Calculated properties

According to rev-vdW-DF2//r2SCAN+rVV10, TaF5 adsorbed on Si(100)-(2×1), with one Cl on each dimer atom (coverage 0.85 per nm², reacted: TaF5Cl (with Cl from the surface, on Si)) (remark: not checked against measurements; counts from the monomer, though the vapour can be largely dimers; other products may be lower) has a reaction energy for chemisorption from the gas, with reaction at the surface (negative = exothermic) of -0.27 eV.

According to HSE06-D3//r2SCAN+rVV10, InMe3 adsorbed on GaN(10-10), with one OH on each top Ga and one H on each top N (coverage 1.01 per nm², reacted: split into InC2H7O (with OH from the surface, on O) and CH3 (on Ga), 1 In-C bond opened) (remark: not checked against measurements; other products may be lower) has a reaction energy for chemisorption from the gas, with reaction at the surface (negative = exothermic) of -1.34 eV.

According to HSE06-D3//r2SCAN+rVV10, SiH2(NHtBu)2 adsorbed on bare β-Si3N4(0001) (coverage 0.67 per nm², reacted: split into SiC8H19N2 (on N and Si), H (on Si) and 2 × H (on N), 1 Si-H and 2 N-H bonds opened) (remark: not checked against measurements; the surface is metastable, as it has a lower form; other products may be lower) has a reaction energy for chemisorption from the gas, with reaction at the surface (negative = exothermic) of -7.37 eV.